formula	symmetry	theory	result
Hg7 S6 Se1	R3m	Stillinger-Weber (force field)	C<sub>44</sub> 21.03 GPa; ν<sub>VRH</sub> 0.342; longitudinal wave velocity of the polycrystalline aggregate 3.528 km s⁻¹; isotropic aggregate V<sub>S</sub> 1.730 km s⁻¹; elastic Debye temperature θ<sub>D</sub> 196.5 K
r-BN	R3m	GFN1-xTB (tight binding)	C<sub>44</sub> 0.45 GPa
Cs4 I12 Sn1 Ti1	R-3m	MACE-MPA-0 (machine-learned potential)	C<sub>44</sub> 2.80 GPa
Ni6 Si1 Te2	I4mm	PET-OMat-S (machine-learned potential)	C<sub>44</sub> 57.39 GPa; ν<sub>VRH</sub> 0.335; longitudinal wave velocity of the polycrystalline aggregate 4.637 km s⁻¹; isotropic aggregate V<sub>S</sub> 2.308 km s⁻¹; elastic Debye temperature θ<sub>D</sub> 317.1 K